| crystal | space group | system | functional | remark | result |
|---|---|---|---|---|---|
| monoclinic NaLiNi(PO4)F | P2_1/c, monoclinic | - | r2SCAN+U | - | vibrational free energy (50 K) 78 meV/atom; vibrational free energy (100 K) 77 meV/atom; vibrational free energy (200 K) 69 meV/atom; vibrational free energy (298 K) 54 meV/atom; vibrational free energy (600 K) -26 meV/atom; vibrational free energy (1000 K) -186 meV/atom |
| hexagonal Er2NiAs2 | P6_3/mmc, hexagonal | electrons as charge carriers | HSE06 | - | highest power factor over relaxation time (300 K) 3.6 ×10¹⁰ W/(m K² s); highest power factor over relaxation time (600 K) 9.9 ×10¹⁰ W/(m K² s); highest power factor over relaxation time (900 K) 16 ×10¹⁰ W/(m K² s) |
| rhombohedral InIrSe3 | R-3, rhombohedral | hole transport | r2SCAN + spin-orbit coupling | The undoped crystal's own electrons and holes change the coefficient by 10 μV/K or more up to 10¹⁸ per cm³ at 300 K, up to 10²⁰ at 600 K and up to 10²⁰ at 900 K, and the second set's often at heavier doping and lower temperature too. Those values, of which some even have their sign reversed, hang on the gap, and on giving electrons and holes the same relaxation time. r2SCAN usually makes a gap too narrow. HSE06 gives these bands a gap of 0.73 eV | Seebeck coefficient at 900 K (doping 1e+18 per cm³) -118 μV/K; Seebeck coefficient at 900 K (doping 1e+19 per cm³) -86 μV/K; Seebeck coefficient at 900 K (doping 1e+20 per cm³) 225 μV/K; Seebeck coefficient at 900 K (doping 1e+21 per cm³) 183 μV/K |
| tetragonal Li6MoN4 | P4_2/nmc, tetragonal | at 600 K | r2SCAN | - | frequency below which heat is carried (50%) 86 cm-1; frequency below which heat is carried (90%) 353 cm-1 |
| orthorhombic SrCaZnBi2 | Cmc2_1, orthorhombic | at 600 K | r2SCAN+rVV10 | - | cubic forces at classical thermal displacements percent of harmonic 30; four phonon percent of heat carrying phonons scattering 18; tunnelling percent of conductivity 18 |
| rhombohedral BaTa4O11 | R32, rhombohedral | - | r2SCAN | - | nearest neighbours (Ta–O) 1.95 Å; nearest neighbours (Ba–O) 2.64 Å |
| rhombohedral SrNi2(AsO4)2 | R-3, rhombohedral | - | HSE06 | - | electronic permittivity 3.39; refractive index 1.84; birefringence 0.051; reflectance below the gap 0.088; electronic polarisability 16.6 Å³ per formula unit |
| rhombohedral ZrTiF6 | R-3m, rhombohedral | - | r2SCAN+U and HSE06 | - | strongest infrared line 508 cm-1; strongest infrared line's intensity 1763 km/mol; total infrared intensity 3065 km/mol; highest polar longitudinal frequency 629 cm-1 |